crystal  symmetry  case  theory  remark  result
HfZrO4  Pc  Ga on Hf's site next to Y on Zr's site, an ordered alloy, in its lowest form at each charge  DD-r²SCAN  the pair may not be bound; not checked against measurements  lowest principal value of the elastic dipole (positive if it expands the crystal) (charge -2, Fermi level at the valence band top) 4.6 eV; middle principal value of the elastic dipole (positive if it expands the crystal) (charge -2, Fermi level at the valence band top) 7.2 eV; highest principal value of the elastic dipole (positive if it expands the crystal) (charge -2, Fermi level at the valence band top) 16.3 eV
the aqueous cleavage of the Zr-O bond of Zr(OSiH3)2(OH)-OSiH3 (a cluster model of a silicate of Zr) by water  -  3 further explicit waters, in pure water, hydrolysis  ωB97M-V/SMD//B3LYP-D4  this method missed its lab check; the metal has fewer neighbors than in many solids, so may react far more easily than its film; the metal may hold too few waters; ωB97M-V's barriers on metals are below measured ones; forms with a further bridge, which can be much lower, were left out  gas-phase electronic part of the Gibbs energy barrier at 25 °C 36.6 kJ/mol; continuum solvation part of the Gibbs energy barrier at 25 °C 15.0 kJ/mol; zero-point part of the Gibbs energy barrier at 25 °C -3.1 kJ/mol; thermal enthalpy part of the Gibbs energy barrier at 25 °C -2.9 kJ/mol; entropic (-TΔS) part of the Gibbs energy barrier at 25 °C 6.3 kJ/mol
one Cl atom on a free-standing trigonal prismatic (1H) WSe2 monolayer with one top-plane Se atom removed  -  at the transition state for passing through  r²SCAN+rVV10  bonds of the sheet break open  net spin moment 1 μB
TiSi2 (titanium disilicide)  Fddd  iridium interstitial migration, axes a < b < c  PBEsol on r²SCAN geometries  not checked against measurements  migration barrier (in all three dimensions) 1.09 eV; solution energy at the highest saddle (against bulk Ir) 3.09 eV
α-quartz silica  -  Ga_{Si}-Cu_{i} complex, charge +1, spin 1/2, about C1 symmetry, nucleus: O with 2 Si at 1.63 to 1.64 Å, 2.67 Å from the atom with the most spin  HSE06 hybrid DFT  -  principal ¹⁷O hyperfine value (smallest in size) -6.97 MHz; principal ¹⁷O hyperfine value (middle in size) -7.11 MHz; principal ¹⁷O hyperfine value (largest in size) -13.9 MHz; core-polarization part of the isotropic ¹⁷O hyperfine coupling 1.43 MHz
Cu substituting for Ni at the Si-terminated NiSi2(111)/N-terminated TiN(111) coincidence interface  -  one solute atom per 0.88 nm², matched at 7:12 surface cells, rotated by 10.9°, TiN strained by -2.8% and -2.8%  RPBE  not checked against measurements; an idealized interface, with no sites tried inside the TiN  segregation energy from a substitutional site in bulk NiSi2 (negative if bound) (most stable site) -0.77 eV
m-hafnium oxide  -  Sc_{Hf}-Cu_{i} complex, charge +1, spin 1/2, about C1 symmetry, nucleus: O with 1 Cu at 1.90 Å, 2 Hf at 2.10 to 2.17 Å and 1 Sc at 2.22 Å, 1.9 Å from the atom with the most spin  HSE06 hybrid DFT  -  isotropic ¹⁷O hyperfine coupling a -33.5 MHz; axial ¹⁷O hyperfine coupling b (A∥ = a + 2b) -16.4 MHz; quadrupole coupling eQVzz/h of ¹⁷O -3.40 MHz; field-gradient asymmetry η 0.21; net spin on the atom (in its Voronoi cell) 0.091 electrons; net s spin on the atom (in its PAW sphere) 0.004 electrons
amorphous Nb2O5  -  reaction Nb-O + H2S → Nb-SH + H-O of one molecule with one Nb-O bond, at one 2.01 Å bond picked for a low transition state, with the attacked Nb bonded to 5 O, and the leaving O to 2 Nb at an angle of 151° to the bond  rev-vdW-DF2 on r²SCAN+rVV10 geometries  barely checked against measurements; a learned potential made the glass; other bonds change too; probably about 0.2 eV too low, to judge by coupled cluster on molecules; the search is unsure in glasses with a metal; the attacked bond doesn't fully break  transition-state energy (relative to the free gas and the empty glass) 0.21 eV; activation barrier (from the molecule's lowest state beside the bond) 0.39 eV